Computed values

crystal	space group	case	theory	remark	result
MgZnO2	P4/mmm	+2% biaxial strain in the (001) plane	r2SCAN	-	volume 9.8 Å³/atom
ordered W₀.₂₅Mo₀.₇₅Ni	P-6m2	-	WC	doubtful: it includes the strain energy of another functional's geometry	formation energy 0.15 eV/atom
Na₃As	Fm-3m	-	r2SCAN	-	lowest optical phonon at the zone centre (negative if imaginary) 93.90 cm⁻¹
WS2	-	sheet	PBEsol	-	mean in-plane Young's modulus of the sheet 148.4 N/m
CdInAlO₄	R3m	-	PBE+D3(BJ)	-	mean electron effective mass 0.23 m_e
HgCd₅Se₂Te₄	P3m1	-	Stillinger-Weber (force field)	without LO-TO splitting	highest zone-center phonon frequency 237 cm-1
GaAlNP	R3m	-	LDA	-	formation energy -0.54 eV/atom
HfPbSi2O8	I-4m2	-	PBEsol	-	density 7.043 g/cm³; mean distance to the nearest neighbour 1.726 Å; lattice constant a 6.656 Å; lattice constant c 6.065 Å; mean distance from the Pb site to its 8 nearest neighbours 2.260 Å